{"formula": "amorphous SiO2 with 4.1 OH/nm²", "case": "reaction O-[C5H13O2Si]* + MoCl5 → O-MoCl4* + [C5H13O2Si]Cl at a full inhibitor layer of trimethoxy(propyl)silane (bound by Si(nPr)(OMe)3 + H* → SiC5H13O2* + CH4O; 2.8 per nm²), less one molecule per cell,, 1.45 nm² cell", "xc": "HSE06-D3(BJ)//r2SCAN+rVV10", "remark": "not checked against measurements; one patch of a glass that a learned potential made; the slab has a lower form", "ETS − E(separated reactants) [eV]": 1.37, "activation barrier from the adsorbed state [eV]": 2.59, "reaction energy from the separated reactants to the adsorbed products [eV]": -0.37, "ΔE, separated reactants → separated products [eV]": 0.08}